non-SCC DFTB (tight binding) run on silica (space group No. 9), +1.5% [010]/[001] shear strain finished: E_strain = 0.225 meV per atom, shear component of the stress tensor = 0.336 GPa
DFT (r2SCAN) run on calcium hydride (space group No. 225), -0.5% isotropic strain within the (001) plane finished: E_strain = 0.332 meV per atom, ⟨σ_∥⟩ (tension positive) = -0.560 GPa
DFT (PBEsol) run on Sn6Ge5Si5 (space group P3m1), +1% biaxial strain in the (0001) plane finished: E_strain = 2.106 meV per atom, ⟨σ_∥⟩ (tension positive) = 1.394 GPa
r²SCAN+D3(BJ) run on xenon tetrafluoride (space group No. 87), +4.5% [001]/[110] shear strain finished: E_strain = 0.538 meV per atom, shear component of the stress tensor = 0.249 GPa
SevenNet-0 (machine-learned potential) run on calcium metavanadate (space group No. 12), +2.4% (001) biaxial strain, out-of-plane dimension fixed (remark: doubtful: it relaxed to a cell whose proportions differ from the given one's by over 8%) finished: E_strain = 8.714 meV per atom, ⟨σ_∥⟩ (tension positive) = 3.469 GPa
GFN1-xTB (tight binding) run on W2TiS5Te (space group No. 8), +1% isotropic strain within the (001) plane (remark: doubtful: it relaxed to a cell whose proportions differ from the given one's by over 8%) finished: E_strain = 1.399 meV per atom, ⟨σ_∥⟩ (tension positive) = 1.224 GPa
PET-OMat-S (machine-learned potential) run on Cd4MgHgBe2Te8 (space group Imm2), +3.6% shear strain between [001] and [010] finished: E_strain = 2.882 meV per atom, shear component of the stress tensor = 0.784 GPa
SOGGA11 run on Hg6ZnCd5Se4Te8 (space group No. 42), +1.2% [100]/[010] shear strain finished: E_strain = 0.151 meV per atom, shear component of the stress tensor = 0.108 GPa
MACE-MPA-0 (machine-learned potential) run on Sr4In3AuN4 (space group No. 107), +1.5% (001) biaxial strain, out-of-plane dimension fixed finished: E_strain = 3.348 meV per atom, ⟨σ_∥⟩ (tension positive) = 1.662 GPa
N12 run on SrPdCu4 (space group P-6m2), -0.75% biaxial strain in the (0001) plane finished: E_strain = 0.663 meV per atom, ⟨σ_∥⟩ (tension positive) = -1.145 GPa
rev-vdW-DF2 run on ZnSnSCl2 (space group Cmcm), +1.6% uniaxial strain along [001] finished: E_strain = 0.671 meV per atom, uniaxial stress (+ tensile, − compressive) = 0.617 GPa
CHGNet 0.3.0 (machine-learned potential) run on NiPt (space group Amm2), -0.5% uniaxial strain along [001] finished: E_strain = 0.104 meV per atom, uniaxial stress (+ tensile, − compressive) = -0.499 GPa
DFT (LDA) run on SbS (space group No. 164), -1% isotropic strain within the (0001) plane finished: E_strain = 1.586 meV per atom, ⟨σ_∥⟩ (tension positive) = -1.046 GPa
SevenNet-0 (machine-learned potential) run on BaNbP2O8 (space group No. 164), +1.12% [0001]/[1-100] shear strain finished: E_strain = 0.083 meV per atom, shear component of the stress tensor = 0.149 GPa
MACE-MPA-0+D3(BJ) (machine-learned potential) run on trigonal Se (space group P3121), +1.5% uniaxial strain along [11-20] finished: E_strain = 0.255 meV per atom, uniaxial stress (+ tensile, − compressive) = 0.185 GPa
PET-OMat-S (machine-learned potential) run on hafnium oxysulfide (space group No. 198), -1.5% [001] uniaxial strain finished: E_strain = 1.601 meV per atom, uniaxial stress (+ tensile, − compressive) = -2.200 GPa